Calculated properties

Q: What does r²SCAN give for orthorhombic Ga₅ScAs [Pmm2, #25]?
A: The E_form is -0.39 eV atom⁻¹.

Q: What does r²SCAN give for triclinic Mo₂S₅ [P1, #1]?
A: The net spin moment is 0.00 μ_B/atom.